{"formula": "KMg4Sb3", "sg": "P4/mmm", "case": "Cu substituting for Mg, 1 in 16", "xc": "r2SCAN+D4", "calculated widest gap near the Fermi level [eV]": 0.922, "calculated gap between filled and empty levels [eV]": 0.000}
{"formula": "zinc gallate (ZnGa₂O₄)", "sg": "Imma, orthorhombic", "case": "Al atom occupying a Zn lattice site (AlZn), 1 in 4", "xc": "DFT (LDA)", "calculated widest gap near the Fermi level [eV]": 1.314, "calculated gap between filled and empty levels [eV]": 0.000}
{"formula": "ordered InSe₀.₅S₀.₅", "sg": "P3m1, trigonal", "case": "Te atom occupying a Se lattice site (TeSe) (site 2 of 3), 1 in 9", "xc": "HSE06+D3(BJ)", "calculated widest gap near the Fermi level [eV]": 1.246, "calculated gap between filled and empty levels [eV]": 1.246}
{"formula": "H₂NiC₂N₄", "sg": "Pnnm, orthorhombic", "case": "Bi atom occupying a Ni lattice site (BiNi), 1 in 4", "xc": "DFT-r2SCAN", "remark": "doubtful", "calculated widest gap near the Fermi level [eV]": 1.117}
{"formula": "BiLi₂NaBr₆", "sg": "R3, rhombohedral", "case": "neutral antisite Bi on the Li sublattice (BiLi) (site 1 of 2), 40-atom cell", "xc": "DFT-HSE06", "calculated widest gap near the Fermi level [eV]": 2.717, "calculated gap between filled and empty levels [eV]": 2.717}
{"formula": "Zn₂Hg₃MgS₆", "sg": "Cm, monoclinic", "case": "neutral vacancy on the S sublattice (VS) (next to 3 Hg and 1 Mg), 36-atom cell", "xc": "HSE12", "calculated widest gap near the Fermi level [eV]": 2.744, "calculated gap between filled and empty levels [eV]": 2.744}
{"formula": "K2ScTlI6", "sg": "R3", "xc": "DFT-r2SCAN", "calculated widest gap near the Fermi level [eV]": 2.491, "calculated gap between filled and empty levels [eV]": 2.491}
{"formula": "keatite (silica)", "case": "Al atom occupying a Si lattice site (AlSi) (site 1 of 2), 1 in 12", "expt.": "undoped SiO2 (amorphous, fused silica): band gap = 9.0 eV (298 K)", "xc": "HSEsol", "calculated widest gap near the Fermi level [eV]": 6.545, "calculated gap between filled and empty levels [eV]": 0.169, "net spin moment of the cell [μB]": 1, "largest spin moment on one atom [μB]": 0.174}